crystal & space group & theory & remark & magnetic moment [μ_B/atom] \\
\hline
rhombohedral Dy$_6$MoO$_{12}$ & R-3 & r²SCAN & 4f moments left out & 0.0 \\
orthorhombic CeNi$_2$Ga & Pnma & r2SCAN+rVV10 & - & 0.0 \\
cubic Sc$_{12}$Co$_6$Al & Im-3 & r²SCAN & - & 0.0 \\
rhombohedral TiTe$_7$S$_{16}$ & R-3m & HSE06+D3 & - & 0.0 \\
tetragonal SrEuMnO$_4$ & I4mm & r²SCAN & the magnetic order is undecided & 0.4 \\
cubic BaScO$_3$ & Pm-3m & HSE06 & the magnetic order is undecided & 0.2 \\
tetragonal Fe$_2$NiB & I-4 & r²SCAN & - & 1.4 \\
orthorhombic PdCu$_2$Se & Cmcm & r²SCAN & - & 0.0 \\
hexagonal Ti$_2$AlB$_6$ & P6/mmm & r²SCAN & - & 0.0 \\
monoclinic Ag$_{16}$Hg$_8$Ge$_7$TcO$_{32}$ & P2 & r²SCAN & the magnetic order is undecided & 0.0 \\
Sn15GeH64 & P1 & rev-vdW-DF2 & - & 0.0 \\
monoclinic In$_3$SbTe$_3$ & Cm & r2SCAN+rVV10 & - & 0.0 \\
tetragonal BeCdGe$_2$P$_4$ & I-42m & r²SCAN & - & 0.0 \\
Y4Pt3Zn & Pmm2 & r²SCAN & - & 0.0 \\
triclinic Nd$_4$PdO$_7$ & P-1 & r²SCAN & 4f moments left out & 0.0 \\
Ga2TeS2 & Cc & r²SCAN & - & 0.0 \\
cubic MgPt$_2$Al & Fm-3m & r²SCAN & - & 0.0 \\
NaHoTe2 & R-3m & r2SCAN+rVV10 & 4f moments left out & 0.0 \\
triclinic Mg$_8$V$_5$O$_{16}$ & P1 & r2SCAN+U & the magnetic order is undecided & 0.0 \\
tetragonal AgCuHgSnSe$_4$ & I-4 & HSE06+D3 & - & 0.0 \\
olivine-type Mg$_2$GeS$_4$ & - & r²SCAN & - & 0.0 \\
K3AuSi4 & Pmmn & r²SCAN & - & 0.0 \\
triclinic Sr$_8$Ta$_{15}$PO$_{48}$ & P1 & r2SCANh & - & 0.0 \\
cubic Ba$_4$Bi$_3$ & I-43d & r²SCAN & - & 0.0 \\
Ca2Rh2Al & Immm & r²SCAN & - & 0.0 \\
monoclinic Al$_5$Sb$_3$Te$_3$ & Cm & r2SCAN+rVV10 & - & 0.0 \\
monoclinic Ca$_2$MgCu$_2$ & C2/c & r²SCAN & - & 0.0 \\
orthorhombic Y$_2$MgRh$_2$ & Immm & r²SCAN & - & 0.0 \\
orthorhombic Hf$_2$TaC$_3$ & Pnma & revTPSS & - & 0.0 \\
In2HfI6 & R-3 & r2SCAN+rVV10 & - & 0.0 \\
Mg5Zn6 & P3m1 & r²SCAN & - & 0.0 \\
tetragonal Rh$_3$Pt & I4/mmm & r²SCAN & - & 0.0 \\